Simulation summary

PBEsol+SOC run on orthorhombic CrSCl (Pmmn), sheet, 1 layer finished: maximum atom-resolved spin moment = 2.903 μB, maximum absolute m_orb over all atomic sites = 0.019 μB